Simulation summary

With HISS, we obtain for Zn-site Hf with added H close to the a-HfO2/a-InGaZn4O7 interface (within non-crystalline InGaZn4O7, 2.1 Å from interface no. 1) (remark: one site in one model; shallow levels aren't counted) a charge state stable throughout the band gap of amorphous InGaZn4O7 of 3 e.
Calculations on V_O–N complex near the a-Al2O3/a-InGaZn4O7 interface (within non-crystalline Al2O3, 0.7 Å from interface no. 1) with DFT-r2SCAN (remark: one site in one model; shallow levels aren't counted) yield a charge state stable throughout the band gap of amorphous InGaZn4O7 of 0.00 e.